With PBEsol on r2SCAN+rVV10 geometries, we obtain for an unsupported (111) nanosheet comprising 5 cationic layers of m-HfO2 (P21/c) (with 3 HCl taken up on each face per 49 Å² cell) (remark: not checked against measurements) a surface energy (mean of both faces, relative to the crystal and free HCl at 0 K) of 0.09 J/m², an energy relative to the bulk monoclinic (P21/c) phase and free HCl at 0 K of 28.6 meV per cation and an energy change from the bare film (per HCl taken up, negative if favorable) of -1.321 eV.
With HSE06 on r2SCAN+rVV10 geometries, we obtain for a free-standing (110) film of 4 cation layers cut from tetragonal (P42/nmc) ZrO2 (indexed on a 3.6 × 3.6 × 5.2 Å cell, bare, held to its symmetry) (remark: not checked against measurements; keeps its phase only while its symmetry is held) a surface energy (mean of both faces) of 2.00 J/m², an energy relative to the bulk monoclinic (P21/c) phase of 923.2 meV per cation and a magnitude of the difference between its faces' vacuum levels of 0.00 eV.
With r2SCAN on r2SCAN+rVV10 geometries, we obtain for a free-standing TiO2(101) thin film (rutile, P42/mnm, 6 cation layers) (at -2% biaxial strain, bare) (remark: not checked against measurements) a surface energy (mean of both faces, relative to the equally strained crystal) of 1.26 J/m² and a magnitude of the difference between its faces' vacuum levels of 0.00 eV.
With one-shot HSE06 on r2SCAN+rVV10 orbitals and geometries, we obtain for a t-Hf0.5Zr0.5O2 (112) slab in vacuum (P42/nmc, 8 cation layers) (indexed on a 3.6 × 3.6 × 5.2 Å cell, Hf and Zr in alternate planes, with 4 H2O taken up on each face per 37 Å² cell) (remark: the same calculation in r2SCAN+rVV10 missed its lab check; it may have no barrier to the lower form; only metastable) a surface energy (mean of both faces, relative to the crystal and free H2O at 0 K) of -0.40 J/m².